DFT results

r2SCAN gives MgMn3Rh4 (Pmmm) a plasma frequency of 4.15 eV, a rms Fermi velocity of 3.50 ×10⁵ m/s, a resistivity times mean free path of 12.5 ×10⁻¹⁶ Ω m², a lowest plasma frequency of 1.49 eV, a highest plasma frequency of 5.71 eV and a resistivity times mean free path along best axis of 7.21 ×10⁻¹⁶ Ω m².
r2SCAN predicts that Ni2CuB (C2/m) has a states at the Fermi level per eV per atom of its element (Ni 3d) of 0.47, a states at the Fermi level per eV per atom of its element (Cu 3d) of 0.15 and a states at the Fermi level per eV per atom of its element (B 2p) of 0.22.
r2SCAN gives Zr6GaBi (Pm-3) a net spin moment (with spin-orbit coupling) of 1.39 μB per formula unit.
r2SCAN+rVV10 gives C18H20N2NiO4 (P-1) an electrons per atom (filled shells, C 2p) of 2.7, a band centre from the valence band top (filled shells, C 2p) of -5.57 eV, an electrons per atom (filled shells, O 2p) of 4.5 and a band centre from the valence band top (filled shells, O 2p) of -5.46 eV.
r2SCAN predicts that WFePd4 (P4/mmm) has a log moment slope with log volume of 0.21 and a hydrostatic bulk modulus of 200 GPa.
r2SCAN shifted to the HSE06 gap predicts that NaOsAsO6 (C2) has a refractive index at long wavelengths of 2.40, an electronic permittivity of 5.74, a refractive index at 589 nm of 2.08, a birefringence at long wavelengths of 0.643, a birefringence at 589 nm of 0.305 and an onset of direct absorption at 1 per μm of 1.92 eV.
r2SCAN predicts that Nb2NiSi2 (C2/m) has a mean Bader basin volume (Nb) of 14.4 Å³, a mean Bader basin volume (Ni) of 13.0 Å³ and a mean Bader basin volume (Si) of 14.6 Å³.
r2SCAN+rVV10 gives RbLi2Au2Sb2 (R-3m) an absorption of a small sphere in water (400 to 700 nm) of 22 μm²/μm³ and an absorption of a small sphere in water (700 to 1350 nm) of 6.8 μm²/μm³.
r2SCAN+U gives elpasolite Rb2KCrF6 a Curie Weiss temperature of -0.93 K.
r2SCAN predicts that NbRh6In5 (Cmmm) has a nearest neighbours (Nb–Rh) of 2.72 Å and a nearest neighbours (Rh–In) of 2.73 Å.
HSE06 predicts that Fe3(HPO4)4·4H2O (P21/c) has a calculated least direct gap of 1.85 eV.
r2SCAN predicts that Cs2KCdF5 (Immm) has an energy above hull of 81 meV/atom, a cohesive energy of 3.59 eV/atom and a density of 4.37 g/cm³.